Crystal, System, Functional, Remark, Result
oxygen-vacancy–nitrogen complex near the interface of an amorphous HfO₂ film on amorphous In₃GaZn₂O₈, 0.1 Å into the amorphous HfO2 from interface 1, r2SCAN, one site in one model; a lower state of another sort isn't counted; a lower structure may be missing; includes a wider rearrangement of the stack; not checked against measurements, "nitrogen binding energy (positive when bound, relative to the free atom) for E_F at the top of the valence band of amorphous In₃GaZn₂O₈ 3.77 eV"
(V_O + N) near the interface of amorphous SiO₂ with overlying monoclinic HfO₂(001), 0.8 Å into the monoclinic HfO2 from interface 2, HSE06, one site in one model; a lower state of another sort isn't counted; not checked against measurements, binding energy (positive if bound) relative to a free N atom (Fermi level at mid-gap of monoclinic HfO2) 3.82 eV